| Compound | Symmetry | Theory | Reflectance (450 nm) [%] | Reflectance (550 nm) [%] | Reflectance (633 nm) [%] | Reflectance (650 nm) [%] |
|---|---|---|---|---|---|---|
| monoclinic TiPd4Sn intermetallic | C2/m | r²SCAN | 61 | 55 | 53 | 53 |
| tetragonal Ru2Si (ruthenium silicide) | I4/mmm | r²SCAN | 61 | 59 | 61 | 61 |
| Sc7Ir2S2 | Imm2 | r²SCAN | 34 | 40 | 47 | 47 |
| Heusler GaIr2Mn | - | r²SCAN | 50 | 47 | 49 | 49 |
| monoclinic La3Y2TaN6 (lanthanum yttrium tantalum nitride) | C2/m | r²SCAN | 24 | 21 | 13 | 11 |
| hexagonal Hf2BiP (hafnium bismuth phosphide) | P6_3/mmc | r²SCAN | 43 | 45 | 46 | 47 |
| hexagonal Sc3IrGa3Ge2 (scandium iridium gallium germanide) | P-62m | r²SCAN | 52 | 49 | 50 | 49 |
| rhombohedral CaNi12B6 (calcium nickel boride) | R-3m | r²SCAN | 49 | 54 | 60 | 60 |
| orthorhombic Pd4Au3In4 intermetallic | Immm | r²SCAN | 52 | 62 | 67 | 68 |
| rhombohedral Ba2MgRh intermetallic | R3m | r2SCAN+rVV10 | 49 | 49 | 47 | 48 |
| tetragonal SbSiZr | P4/nmm | r²SCAN | 51 | 50 | 44 | 44 |
| monoclinic InLa4SeTe2 | P2/m | r2SCAN+rVV10 | 23 | 32 | 36 | 37 |
| tetragonal Nb6WRh intermetallic | I4/mmm | r²SCAN | 59 | 63 | 66 | 66 |
| orthorhombic Zr3PtAl3 intermetallic | Cmcm | r²SCAN | 45 | 50 | 51 | 52 |
| cubic Ba3CaNi intermetallic | Pm-3m | r²SCAN | 55 | 58 | 61 | 62 |
| orthorhombic La3IrIn intermetallic | Cmmm | r²SCAN | 48 | 52 | 53 | 53 |
| tetragonal Cs2PSbYb2 | P4mm | r2SCAN+rVV10 | 29 | 23 | 20 | 20 |
| Ba2IrPtAl4 | Amm2 | r²SCAN | 35 | 46 | 51 | 52 |
| tetragonal Sc2PdAu intermetallic | P4/mmm | r²SCAN | 21 | 36 | 54 | 58 |
| orthorhombic LaGa4 intermetallic | Imma | r²SCAN | 67 | 72 | 72 | 73 |
| orthorhombic LaY2As3 (lanthanum yttrium arsenide) | Immm | r2SCAN+rVV10 | 35 | 34 | 36 | 36 |
| tetragonal Ba2Zn4In3Al intermetallic | P-4m2 | r²SCAN | 57 | 55 | 55 | 54 |
| cubic Pd7Cu intermetallic | Fm-3m | r²SCAN | 67 | 70 | 72 | 73 |
| cubic ScZrIrAg intermetallic | F-43m | r²SCAN | 31 | 43 | 44 | 46 |